Computed values

* anatase TiO2 (space group I41/amd), F on O's site next to N on O's site, charge +1, spin 1/2, about Cs symmetry, nucleus: O with 3 Ti at 1.92 to 2.00 Å, 3.05 Å from the atom with the most spin, mean of 2 alike: HSE06 (remark: this charge is never the stable one) oxygen-17 hyperfine interaction tensor eigenvalue closest to zero -0.12 MHz, ¹⁷O principal hyperfine coupling constant (middle by magnitude) -0.43 MHz, ¹⁷O HFC principal value A$_{ii}$ (greatest in magnitude) -6.67 MHz, core correction A$_{1c}$ to the ¹⁷O Fermi-contact hyperfine coupling 1.68 MHz
* HCOOH adsorbed at Ru(0001) with 1.3 nm⁻² of pre-adsorbed chd, 1.59 nm² cell, chd: 1,3-cyclohexadiene: rev-vdW-DF2 (remark: the search may have missed a lower arrangement of the layer) adsorbate net charge from Bader charge analysis -0.12 e, ΔΦ (after minus before adsorption) -0.23 eV, highest adsorbate normal-mode frequency (harmonic approximation) 2981 cm-1
* amorphous 1:1:2 indium-gallium-zinc oxide, O atom (neighbours Zn at 1.89 Å (which has 4 O), Zn at 2.04 Å (5 O), Zn at 2.09 Å (4 O), Zn at 2.10 Å (4 O)), defect-free, melt-quenched sample 6, broadened by 1 eV, energy scale aligned to the experimental peak of ZnO: r2SCAN with half a core hole (remark: such values missed their lab check; a learned potential made the glass) O K-edge absorption threshold (taken at a cross-section of 0.25 Mb) 531.95 eV, O K-edge XAS centroid (528–548 eV) 538.47 eV, X-ray absorption peak energy E$_p$ (O K edge, 1st of 2 peaks) 535.4 eV, energy position of oxygen K-edge XANES peak 2 of 2 547.1 eV
* clean W(110) surface after addition of 7.1 Cl/nm², recoil ejection of WCl2 from the surface, collective kick of the WCl$_2$ unit (shared ligands in) along the surface normal, outward, 10 W–W and 4 Cl–W bonds to the surface, W at −1.93 Å relative to the highest atom, 0.85 nm² cell, 0 K, one 11.87 eV trajectory: r2SCAN molecular dynamics magnetization integrated over the atomic spheres of the WCl$_2$ at 207.97 fs 3.11 Bohr magnetons, magnetization integrated over the atomic spheres of the WCl$_2$ at 283.88 fs 3.25 Bohr magnetons
* amorphous 2:1:2 indium-gallium-zinc oxide, O atom (bonded to 2 In and 1 Zn; 3.06 Å from the defect) at an O vacancy holding two H (charge +2; as one H on metal and a hydroxyl; the missing O was bonded to 3 In and 1 Zn; nearest metals Zn at 1.9 Å, In at 2.1 Å, In at 2.2 Å, Ga at 3.7 Å and In at 3.8 Å): r²SCAN (remark: not checked against measurements; a learned potential made the glass; without the cell's charged background, about 0.2 eV higher per unit of positive charge; with the core hole its sign may differ) initial-state oxygen 1s core-electron binding energy minus its mean value in the film without defects -0.22 eV, initial-state O 1s core-level binding energy shift relative to the same atom in the defect-free structure 0.08 eV
* Si (Fd-3m) with Mn on 3.12% of the Si sites (1.5×10²¹ cm⁻³), periodic array of neutral dopants, at the undoped r2SCAN lattice, no spin-orbit coupling: TASK on r2SCAN geometries (remark: not checked against measurements; its carriers are neither clearly free nor bound; the valence band edge is ill-defined) change in energy with doping of the lowest level split from the top of the valence band, for majority spin -0.612 eV, weight of the valence band maximum (VBM) state in its lowest split level, majority spin 41 %, shift due to doping of the second-lowest majority-spin level arising from the splitting of the valence band maximum (VBM) 0.892 eV, majority-spin spectral weight carried by the second-lowest level arising from the splitting of the valence band maximum (VBM) 53 %
* bare Cu2O(111), N atom (in C8H21N2Si; bonded to H, C and Si; donating an H bond to O) of reacted SiH2(NHtBu)2 (split into C8H21N2Si (on Cu and O) and OH (with O from the slab, with no bond to the surface)), coverage 0.81 per nm²: HSE06 ΔSCF on r2SCAN+rVV10 geometries (remark: its lab check passed, but had no case like this; another termination may be more stable; the surface is metastable, as it has a lower form; includes a rearrangement of the slab; other products may be lower) binding energy E$_b$ of the nitrogen 1s level with respect to the vacuum level of the surface without adsorbates (calibrated to one measured line) 403.65 eV
* AlNi (space group Pm-3m), random substitution of aluminum by niobium, 6% Al-site defects, equivalent to 2.8 in every 100 lattice sites, spins initialized ferromagnetically, lattice vibrations neglected, direction-averaged: r2SCAN + Kubo-Greenwood on PBEsol geometries (remark: this functional tends to overestimate metals' moments) residual resistivity ρ_↑ of the spin channel parallel to the initial magnetic moments 75 μΩ-cm, spin-down residual resistivity (spin antiparallel to the initial moments) 70 μΩ-cm
* a-GaZnO (Ga:Zn = 5:1), Ga atom (bonded to 4 O; to 5 O without the defect; 3.85 Å from the defect) at an O vacancy holding two H (charge 0; as two H on metals; the missing O was bonded to 3 Ga; nearest metals Ga at 1.9 Å, Ga at 2.1 Å, Ga at 2.6 Å, Ga at 3.0 Å and Ga at 3.4 Å): HSE06 on r2SCAN geometries (remark: such values missed their lab check; a learned potential made the glass) ⁷¹Ga quadrupole coupling constant (C_Q) 29.5 MHz
* cyclo-C(O)CCHCHCHCCHCH_ads at the Rh(100) surface: optB88-vdW//rev-vdW-DF2 (remark: the same calculation in rev-vdW-DF2 missed its lab check) ΔE$_f$ (vs. H$_2$O(g), CH$_4$(g), H$_2$(g)) 8.23 eV
* a shorted capacitor of polar (Pca21) Hf0.5Zr0.5O2 (111) between Rh(111) electrodes, 6 cation planes thick, ordered alloy, fcc Rh strained to fit the film, abrupt single-domain model, polarization counted from cubic fluorite, with 1/2 H added for each outermost cation at its top interface, polarized away from the top interface, at the interface that the polarization points toward: r2SCAN+rVV10 (remark: not checked against measurements) distance along the interface normal from the film's last cations to the 1st electrode layer 2.74 Å, electrode rumpling (first atomic layer) 0.18 Å, net charge of the nearer electrode half by Bader partitioning, normalised to interface area -1.10 e/nm², average net charge on the film's outermost oxygen atoms from Bader analysis -1.25 e, maximum protrusion of film oxygen beyond the film's outermost cations 0.78 Å
* shorted capacitor of wurtzite Al0.67Sc0.33N (0001) on Pt(111) and under Ti(0001), 8 cation planes thick, ordered alloy with zigzag chains of the rarer cation, fcc Pt and hcp Ti strained to fit the film, single domain, polarized away from the top interface: r2SCAN+rVV10 (remark: the same calculation in HSE06 missed its lab check; an electrode reconstructed; an interface reacted) electron SBH at the interface on the tail side of the polarization vector 1.09 eV, electron barrier height for polarization directed toward the interface 2.28 eV, hole injection barrier at the electrode from which the polarization points away 2.40 eV, p-type SBH (polarization into the interface) 1.21 eV
* amorphous HfO$_2$ with a surface OH density of 6.7 nm⁻², surface O atom (bonded to 2 Hf; 1.0 Å below the adsorbate-free surface's top heavy atom) beside the adsorbed product of the step O-H* + O-Hf(NEtMe)3* → (O)2Hf(NEtMe)2* + HNEtMe (earlier: Hf(NEtMe)4 binds at O-H and loses NEtMe as HNEtMe), surface coverage 0.84 nm⁻²: PBEsol ΔSCF on r2SCAN+rVV10 geometries (remark: its lab check passed, but had no case like this; one small patch, and a learned potential made the glass; the product may have lower forms) binding energy E$_b$ of the oxygen 1s level with respect to the vacuum level of the surface without adsorbates (calibrated to one measured line) 534.00 eV, O 1s relative binding energy (substrate line set to zero) -0.51 eV
* Cu (space group Fm-3m), Pt solute atom at the (111) surface, surface: unreconstructed (557), step type: A, terrace width: 12.4 Å, step length per Pt: 7.6 Å, site: step-attached adatom: PBEsol (remark: converged only to about 0.04 eV) work-function shift Δφ with respect to the clean surface 0.11 eV
* the reaction Pt(CH3)3(Cp)* → Pt(CH3)2(Cp)* + CH3* on Si-terminated PtSi(011) (axes b < a < c) precovered with 3.8 N(CH3)2 per nm², 1.58 nm² cell: rev-vdW-DF2 r(Pt···C) of the scissile bond in the transition structure 2.48 Å, ν‡ (magnitude of the imaginary frequency, fixed slab) 504 cm-1, net Bader charge on the adsorbate in the activated complex -0.10 e, E$_{ZPE}$(TS) − E$_{ZPE}$(IS) -0.04 eV
* zinc-blende BAs, nickel-for-boron substitution, overall spin moment 3 μB when the defect charge is 0, 2 μB when it is -1: DD-r2SCAN (remark: the carrier changes its orbital on the way; such barriers missed their lab check, and real ones can be far lower) Marcus activation energy for electron capture by the defect in charge state 0 1.76 eV, Marcus barrier for valence-band hole capture by the -1 charge state 0.39 eV
* AlCl_ads + H_ads → Al_ads + HCl_ads on aluminum-terminated Ni$_2$Al$_3$(10-11): harmonic transition-state theory on optB88-vdW//rev-vdW-DF2 (remark: the same calculation in rev-vdW-DF2 missed its lab check on barriers; probably too high; only an estimate, as no saddle converged) log10 of the forward reaction rate per site in s⁻¹ at unit coverages and 200 °C -11.4, log10 of the forward reaction rate per site in s⁻¹ at unit coverages and 300 °C -6.8, log10 of the forward reaction rate per site in s⁻¹ at unit coverages and 400 °C -3.6, log10 of the reverse rate constant in s⁻¹ at 300 °C, per site at unit coverages 9.9
* single Al adatom at a B-type step on Al(111) with 50% W in the edge row, at every other site: transition-state theory on r2SCAN+rVV10 (remark: this method missed its lab check on barriers; the added element's arrangement is assumed) step-down hop rate per path at 25 °C 6.4e+10 s⁻¹, step-down hop rate per path at 100 °C 1.4e+11 s⁻¹
* entrance-channel complex of the gas-phase Ru(CH$_2$CHCH$_2$)$_2$ + N$_2$H$_4$ → Ru(CH$_2$CHCH$_2$)$_2$(NH$_2$)$_2$ oxidative addition, singlet state: ωB97M-V//ωB97X-D3(BJ) (remark: not checked against measurements) H$_{rel}$ (298 K, separated reactants as zero) -106.0 kJ mol⁻¹
* γ-InSe:Si (R3m) with 6.25% of In replaced by Si (1.1 × 10^21 cm^-3), bulk van der Waals crystal, ordered neutral dopants on the site next to 3 Se and 1 In in the layer's upper half along z, lattice fixed at undoped-host r2SCAN+rVV10 values, 3m site, without spin-orbit coupling: HSE06 on r2SCAN+rVV10 geometries (remark: not checked against measurements; another form is close in energy, and other methods may prefer it) electron Fermi energy (E$_F$ − E$_c$) from the unperturbed host band structure at the same carrier concentration 0.893 eV, density of states at the Fermi energy for a rigid-band model of the pristine host with equal electron density 7.6e+21 per eV per cm³
* aqueous equilibrium [Au(SO4)(H2O)]⁻ + SO4²⁻ ⇌ [Au(SO4)2]³⁻ + H2O, ligand, in any protonation state: sulfate: r2SCAN-D4/SMD//B3LYP-D4 with no outer waters (remark: the same calculation in ωB97M-V/SMD missed its lab check; the method's mean absolute error on like measurements is 10.1 log units) log stability constant (log₁₀ K) at 25 °C 6.9
* N$_2$H$_4$* dissociation to NH$_2$NH* + H* on CH$_2$CHCH$_2$/Mo(321) with 2.7 CH$_2$CHCH$_2$ species/nm², supercell area of 1.11 nm²: harmonic transition-state theory on optB88-vdW//rev-vdW-DF2 (remark: the same calculation in rev-vdW-DF2 missed its lab check on clean surfaces' barriers) log10 of the reverse rate constant in s⁻¹ at 300 °C, per site at unit coverages 1.2
* w-AlN, zirconium-for-aluminum substitution, charge state -1, 2 unpaired electrons, free-carrier scattering neglected, defect concentration 1 × 10²⁰ cm⁻³, directionally averaged: r2SCAN + T-matrix and Boltzmann transport (remark: this method missed its lab check on dopants that give free carriers; leaves out scattering by the defect's spin or reorientation) lattice thermal conductivity at 300 K with defect scattering from the mass difference only 162 W/m·K
* F at the coincidence interface of Cu(111) with N-terminated WC-type TaN(0001), substituting for Cu 1.4 Å from the interface plane, one solute atom per 0.66 nm², matched at 4:3 surface cells, rotated by 30°, TaN strained by -0.6% and -0.6%: r²SCAN (remark: not checked against measurements; an idealized interface, with no sites tried inside the TaN) energy of the segregated solute minus that of the solute on a substitutional site in bulk Cu -0.66 eV
* monoclinic Ga$_2$O$_3$, cadmium-for-gallium substitution, ground-state structure at each charge state q: HSE06 (remark: not checked against measurements) variation in defect formation energy with Fermi level at the top of the valence band, charge state -1, isotropic volume change of -1.5% 199 meV, variation in defect formation energy with Fermi level at the top of the valence band, charge state -1, isotropic volume change of +1.5% -197 meV, formation energy at -2% (001) biaxial strain relative to the unstrained crystal, charge state -1, Fermi level at the valence band maximum 398 meV, formation energy at +2% (001) biaxial strain relative to the unstrained crystal, charge state -1, Fermi level at the valence band maximum -523 meV, formation energy relative to the unstrained crystal at -1% strain under [100] uniaxial stress, charge -1, Fermi energy at the valence band edge 44 meV, formation energy relative to the unstrained crystal at +1% strain under [100] uniaxial stress, charge -1, Fermi energy at the valence band edge -47 meV
* hydroxyl-covered hexagonal La$_2$O$_3$(0001) bearing 10.0 OH groups per square nanometer, surface O atom (bonded to H and 2 La; accepting an H bond from O; 0.1 Å below the adsorbate-free surface's top heavy atom) beside reacted SiH2I2 (split into H2ISi (on O) and I (on La)), surface coverage 0.83 nm⁻²: r2SCAN+rVV10 (remark: one of several forms of this termination; the surface is metastable, as it has a lower form; other products may be lower) length of the O–H bond 0.96 Å, smallest bond length d(O–La) 2.50 Å, largest bond length d(O–La) 2.52 Å, accepted H-bond length (H···acceptor, O donor) 1.53 Å
* an adlayer of dmap on Al/Cu-terminated θ-CuAl2(101), 1.88 nm² cell, dmap: 1-dimethylamino-2-propoxide: rev-vdW-DF2 φ (coverage 2.1 nm⁻²) 2.10 eV, mean atoms-in-molecules (Bader) net charge per adsorbate at 2.1 per square nanometre -1.07 e, φ (coverage 2.7 nm⁻²) 2.48 eV, mean atoms-in-molecules (Bader) net charge per adsorbate at 2.7 per square nanometre -0.98 e, φ (coverage 4.3 nm⁻²) 3.33 eV, mean atoms-in-molecules (Bader) net charge per adsorbate at 4.3 per square nanometre -0.86 e
* gaseous PdF(hfac), name: fluoro(hexafluoroacetylacetonato)palladium: ωB97M-V//ωB97X-D3(BJ) Pd 4d contribution to the orbital occupied by the extra electron at the optimized anion geometry 62 %, F 2p contribution to the orbital occupied by the extra electron at the optimized anion geometry 13 %, O 2p contribution to the orbital occupied by the extra electron at the optimized anion geometry 10 %, Pd 5s contribution to the orbital occupied by the extra electron at the optimized anion geometry 5 %, share of the attached electron's orbital in the relaxed anion not accounted for by the isolated atoms' occupied shells 7 %, r$_{rms}$ of the extra electron's orbital in the relaxed anion 1.5 Å
* 3C-SiC (F-43m) with Mg on 1.56% of the Si sites (7.6×10²⁰ cm⁻³), periodic array of neutral dopants, at the undoped r2SCAN lattice, no spin-orbit coupling: TASK on r2SCAN geometries (remark: not checked against measurements) change in CBM energy due to doping, with the host atom cores as reference 0.057 eV, Bloch character retained by the conduction band edge 99 %, Mg share of the CB edge 0.3 %, exchange splitting of the conduction band minimum (minority minus majority spin) 0.002 eV
* the gas-phase dissociation PtHMe(cod)⁻ → PtMe(cod) + H⁻, cod: 1,5-cyclooctadiene: ωB97M-V//ωB97X-D3(BJ) (remark: not checked against measurements; the ion is at best metastable; a dipole-bound anion wouldn't show in this basis) D(0 K) 2.60 eV
* the reaction MoOCl4* → MoCl4* + O* on Si-terminated tetragonal MoSi2(112) precovered with 5.6 I per nm², 1.24 nm² cell: harmonic transition-state theory on optB88-vdW//rev-vdW-DF2 (remark: the same calculation in rev-vdW-DF2 missed its lab check on clean surfaces' barriers; the surface itself rearranges; the layer rearranges into a higher form than its reference, and a lower one may exist; the barrier may be too high, as the path starts above the reactants' lowest state; the search may have missed a lower arrangement of the layer; may be too fast, as any rise to the separated fragments isn't counted) log10(k$_f$/s⁻¹) at 200 °C -5.2, log10(k$_f$/s⁻¹) at 300 °C -2.1, log10(k$_f$/s⁻¹) at 400 °C 0.0
* a-InZnO (In:Zn = 1:5), In atom (bonded to 5 O; 3.52 Å from the defect) at an O vacancy holding two H (charge 0; as two H on metals; the missing O was bonded to 4 Zn; nearest metals Zn at 1.7 Å, Zn at 2.0 Å, Zn at 2.1 Å, Zn at 2.6 Å and In at 3.1 Å): r²SCAN (remark: not checked against measurements; a learned potential made the glass; with the core hole its sign may differ) initial-state indium 1s core-electron binding energy minus its mean value in the film without defects 0.04 eV, initial-state In 1s core-level binding energy shift relative to the same atom in the defect-free structure 0.05 eV